DFT results

crystal & symmetry & case & measured & functional & remark & result \\
\hline
(110) B1 CeN surface & - & 7.1 Å thick film & bulk CeN (Fm-3m): band gap 0 eV (a metal, no gap) & r²SCAN & - & computed band gap 0.00 eV \\
Au$_2$CuTe$_4$ & C2/m, #12 & - & - & PET-OMAD-S (machine-learned potential) & - & formation energy per atom -0.02 eV atom⁻¹ \\
Al$_7$As$_4$P$_3$ & P1, #1 & Ge atom occupying an As lattice site (site 4 of 4), substitution level 1/8 & - & optB86b-vdW & doubtful: it includes the strain energy of another functional's geometry & substitution energy E$_{sub}$ 1.76 eV \\
C$_5$Nb$_2$TaV$_2$ & C2/m, #12 & neutral interstitial H atom, calculated in a cell of 30 atoms & - & GGA-PBEsol & - & largest host-atom relaxation distance 0.310 Å \\
CuIn2Se3Cl & Cm & (010) surface, 8.2 Å film & - & DFT-LDA & - & IP 5.05 eV \\
TiFe7 & Im-3m & neutral Fe vacancy (next to 8 Fe), 32-atom cell, Ti-rich & - & PET-OMat-S (machine-learned potential) & - & energy of formation 2.50 eV \\
BeCu2Cl4 & I-42m & neutral Be-on-Cu antisite, 35-atom cell, from the pure elements & - & HSE & doubtful: it includes the strain energy of another functional's geometry & energy of formation 2.07 eV \\
Rh$_4$SbZn$_3$ & I4/mmm, #139 & - & - & GGA-PBEsol & - & B$_0$ 199 GPa \\